Computed values

the aqueous cleavage of the Si-O bond of SiF2-O in the ring SiF2O(SiH2O)3 (a cluster model of SiO2) by HF2⁻ (3 further explicit waters, etchant at 1 mol/L, associative path) was studied in LC-ωPBE-D3(BJ)/SMD//B3LYP-D4 (remark: this method missed its lab check), where its ΔG(isolated reactants → Si–O cleavage TS4) at 25 °C equals 12.2 kJ mol⁻¹ and its relative Gibbs energy of the post-reaction complex (25 °C, separated reactants as zero) equals -7.6 kJ mol⁻¹.
Within PBE0-D3(BJ)/SMD//B3LYP-D4, the aqueous cleavage of the Si-N bond of Si(SiH3)(NH2)2-NHSiH3 (a cluster model of silicon-rich nitride) by water (3 further explicit waters, in pure water, associative path) (remark: this method missed its lab check) is found to have a ΔG(isolated reactants → Si–N cleavage TS4) at 25 °C of 15.3 kJ mol⁻¹ and a relative Gibbs energy of the post-reaction complex (25 °C, separated reactants as zero) of -33.0 kJ mol⁻¹.